DFT results

Zr3Ru in Immm | DFT (r2SCAN) | ρλ along the worst axis: 13.7 ×10⁻¹⁶ Ω m²
NaCo(CO3)(SO4) in P1 | r2SCAN+U shifted to the HSE06 gap | calculated energy difference ΔE (absorption onset minus band gap): 0.36 eV | energy at which direct absorption first reaches 10 per micrometre: 2.68 eV | direct contribution to the absorption coefficient at 589 nm: 0.11 per μm | photovoltaic efficiency limit of a 0.5 μm film from direct optical transitions: 12.5 %
Na3Ca2PaS6 in C2/m | DFT (r2SCAN) | effective electron mass at 8° to the a direction: 45 m₀ | b-axis electron effective mass: 47 m₀
AgSb in C2/m | DFT (r2SCAN) | reflectivity at 450 nm: 55 % | reflectivity at 550 nm: 51 % | reflectivity at 633 nm: 49 % | reflectivity at 650 nm: 50 %
VPdCu in P4/nmm | DFT (r2SCAN) | bare plasma frequency ωpl: 4.56 eV | r.m.s. Fermi speed: 4.35 ×10⁵ m/s | interconnect figure of merit ρλ: 11.2 ×10⁻¹⁶ Ω m² | minimum unscreened plasma frequency: 3.96 eV | max. plasma freq.: 4.84 eV | resistivity scaling figure of merit ρλ for the best axis: 9.98 ×10⁻¹⁶ Ω m²
RhSnIrO6 in P42nm | DFT (r2SCAN) | mean Bader atomic volume of rhodium: 11.4 Å³ | mean Bader atomic volume of tin: 9.9 Å³ | mean Bader atomic volume of iridium: 11.8 Å³ | mean Bader atomic volume of oxygen: 11.1 Å³
V2Si in Pnma | DFT (r2SCAN) | real part of the dielectric function at 633 nm: 4.2 | imaginary part of the dielectric function at 633 nm: 27
FeSc2PuO8 in Cmmm | r2SCAN+U | Fe 3d orbital occupancy per atom: 5.6 | barycentre of the filled part of the Fe 3d band referenced to the valence band edge Ev: -5.55 eV | Sc 3d orbital occupancy per atom: 1.1 | barycentre of the filled part of the Sc 3d band referenced to the valence band edge Ev: -2.47 eV | Pu 6d orbital occupancy per atom: 1.6 | barycentre of the filled part of the Pu 6d band referenced to the valence band edge Ev: -3.86 eV